First-principles data

We ran r2SCAN on MnGa4 (Im-3m, #229) and found that its ΔHf is -0.14 eV per atom.

When ScTiPt2 (P4/mmm) is calculated with r2SCAN, the mass per unit volume is 11.91 g/cm3, the decomposition energy ΔEd (compound minus competing phases) is 90 meV/atom, the cohesive energy (E_coh) is 6.10 eV per atom and the DOS at the Fermi level is 0.71 per eV per atom.

We ran r2SCAN on Rb3CdO2(NO3) (C2/c, #15) and found that its cell volume per atom is 19.5 Å^3/atom.

When Ca2Bi2(PO4)3Cl (P1, #1) is calculated with r2SCAN, the mass per unit volume is 4.70 g/cm3, the decomposition energy ΔEd (compound minus competing phases) is 41 meV/atom and the cohesive energy (E_coh) is 5.17 eV per atom.

When Ga2HfTaN5 (P63mc, #186) is calculated with r2SCAN, the net magnetic moment μ is 0.00 μB per atom.

We ran r2SCAN on Mg3NiO4 (Pm-3m) and found that its cell volume per atom is 9.2 Å^3/atom.

We ran r²SCAN+U on ZnFeIn2Ga2O7N (P3m1, #156) and found that its theoretical band-gap energy is 1.95 eV.

We ran r²SCAN+rVV10 on HfZrSn2O6 (P21/m) and found that its ΔHf is -2.65 eV per atom.

We ran r2SCAN on a (10-10)-oriented Mn3FeTe6 surface (P-31c, #163) (remark: perhaps lowered by a distortion) and found that its γ_surf is 0.31 J/m².

When CrCoNiCuH4 (I-4m2, #119) is calculated with r2SCAN, the incompressibility is 163 GPa.

We ran r²SCAN+rVV10 on Zr2SnO6 (P321, #150) and found that its ΔHf is -3.10 eV per atom.

When a (111)-oriented AgScF6 surface (Fm-3m, #225) is calculated with r2SCAN (remark: may be polar), the γ_surf is 0.57 J/m².